DFT results

## LaAgCdP2 (P3m1, trigonal), gap: HSE06, wavelength: 589, thickness: 500
r2SCAN with independent particles and HSE06's gap, where absorption reaches 1 per μm results
remark: by direct transitions alone, 0.44 eV above the indirect gap
photon energy at α = 1 × 10⁴ cm⁻¹: 1.61 eV